First-principles data

tetragonal ordered Ga₀.₂Al₀.₈P in I4̄m2, on the lattice of GaAl4As5
functional: MACE-MPA-0 (machine-learned potential)
Voigt–Reuss–Hill shear modulus: 41.31 GPa
Young's modulus (Voigt–Reuss–Hill average): 99.10 GPa
C11: 115.9 GPa
C12: 14.99 GPa
C13: 34.21 GPa
C33: 95.82 GPa

cubic YbTlBr₃ in Pm3̄m
functional: MACE-MPA-0 (machine-learned potential)
Voigt–Reuss–Hill shear modulus: 9.35 GPa
Young's modulus (Voigt–Reuss–Hill average): 24.37 GPa
C11: 45.90 GPa
C12: 8.01 GPa
C44: 5.58 GPa
VRH Poisson's ratio: 0.303

tetragonal InPt₄La₂Si₃ in P4̄m2
functional: PET-MAD-S 1.6 (machine-learned potential)
Voigt–Reuss–Hill shear modulus: 33.49 GPa
Young's modulus (Voigt–Reuss–Hill average): 91.93 GPa
C11: 170.0 GPa
C12: 74.75 GPa
C13: 111.0 GPa
C33: 153.0 GPa

rhombohedral Ni₃Fe₃Mn₂ in R3̄m
functional: PET-OMat-S (machine-learned potential)
Voigt–Reuss–Hill shear modulus: 108.1 GPa
Young's modulus (Voigt–Reuss–Hill average): 247.3 GPa
C11: 283.0 GPa
C12: 46.56 GPa
C13: 6.60 GPa
C33: 356.4 GPa

hexagonal Mn₂C in P6₃/mmc
functional: PET-OMat-S (machine-learned potential)
Voigt–Reuss–Hill shear modulus: 206.1 GPa
Young's modulus (Voigt–Reuss–Hill average): 492.4 GPa
C11: 553.9 GPa
C12: 147.1 GPa
C13: 102.9 GPa
C33: 605.4 GPa

Ta3WFe2 in P4/mmm
functional: MACE-MPA-0 (machine-learned potential)
Voigt–Reuss–Hill shear modulus: 82.92 GPa
Young's modulus (Voigt–Reuss–Hill average): 222.8 GPa
C11: 393.7 GPa
C12: 172.3 GPa
C13: 166.3 GPa
C33: 343.9 GPa

orthorhombic NiPt₂Ti₃Si₃ in Imm2
functional: PET-OMat-S (machine-learned potential)
Voigt–Reuss–Hill shear modulus: 77.26 GPa
Young's modulus (Voigt–Reuss–Hill average): 199.4 GPa
VRH Poisson's ratio: 0.291
longitudinal acoustic velocity (polycrystalline average): 5.832 km/s
shear sound speed (polycrystalline): 3.169 km/s
Θ_D (elastic): 415.7 K

trigonal TiHfSi₂C₄ in P3m1
functional: PET-OMat-S (machine-learned potential)
Voigt–Reuss–Hill shear modulus: 67.52 GPa
Young's modulus (Voigt–Reuss–Hill average): 178.8 GPa
C11: 300.9 GPa
C12: 101.9 GPa
C13: 99.39 GPa
C33: 322.3 GPa

Ta4Al2CN in P312
functional: PET-OMat-S (machine-learned potential)
Voigt–Reuss–Hill shear modulus: 96.18 GPa
Young's modulus (Voigt–Reuss–Hill average): 245.7 GPa
Γ-point frequency of the computational cell's topmost phonon branch: 673.2 cm-1
E − E(P3̄m1 ordering): -7.126 meV/atom
VRH Poisson's ratio: 0.277
longitudinal acoustic velocity (polycrystalline average): 5.178 km/s

K4Mg2SnSi in Amm2
functional: PBEsol
Voigt–Reuss–Hill shear modulus: 8.94 GPa
Young's modulus (Voigt–Reuss–Hill average): 22.44 GPa
VRH Poisson's ratio: 0.254
longitudinal acoustic velocity (polycrystalline average): 3.647 km/s
shear sound speed (polycrystalline): 2.094 km/s
Θ_D (elastic): 210.1 K

NaNiF3 in Pm-3m
functional: SevenNet-0 (machine-learned potential)
Voigt–Reuss–Hill shear modulus: 31.40 GPa
Young's modulus (Voigt–Reuss–Hill average): 82.90 GPa
Γ-point frequency of the computational cell's topmost phonon branch: 528.5 cm-1
VRH Poisson's ratio: 0.320
longitudinal acoustic velocity (polycrystalline average): 5.737 km/s
shear sound speed (polycrystalline): 2.951 km/s

rhombohedral ordered Sn₀.₅Ge₁.₅O₃ in R3
functional: r2SCAN+rVV10
Voigt–Reuss–Hill shear modulus: 26.50 GPa
Young's modulus (Voigt–Reuss–Hill average): 68.25 GPa
C11: 207.9 GPa
C12: 72.65 GPa
C13: 17.44 GPa

Pd4AgAu2 in C2, C2 order
functional: PET-OMat-S (machine-learned potential)
Voigt–Reuss–Hill shear modulus: 35.37 GPa
Young's modulus (Voigt–Reuss–Hill average): 98.03 GPa
Γ-point frequency of the computational cell's topmost phonon branch: 188.1 cm-1
E − E(C2/c ordering): -0.756 meV/atom
VRH Poisson's ratio: 0.386
longitudinal acoustic velocity (polycrystalline average): 3.757 km/s

cubic Ta₁₅Ti in Pm3̄m
functional: PET-OMat-S (machine-learned potential)
Voigt–Reuss–Hill shear modulus: 32.35 GPa
Young's modulus (Voigt–Reuss–Hill average): 91.61 GPa
C11: 216.9 GPa
C12: 164.1 GPa
C44: 37.08 GPa
VRH Poisson's ratio: 0.416

tetragonal AlWTi₂ in P4/mmm
functional: PET-MAD-S 1.6 (machine-learned potential)
Voigt–Reuss–Hill shear modulus: 59.50 GPa
Young's modulus (Voigt–Reuss–Hill average): 156.3 GPa
C11: 200.8 GPa
C12: 118.3 GPa
C13: 106.4 GPa
C33: 197.7 GPa

trigonal RhBaO₆I in P312
functional: r2SCAN
Voigt–Reuss–Hill shear modulus: 39.59 GPa
Young's modulus (Voigt–Reuss–Hill average): 105.1 GPa
C11: 196.1 GPa
C12: 108.4 GPa
C13: 57.71 GPa
C33: 121.8 GPa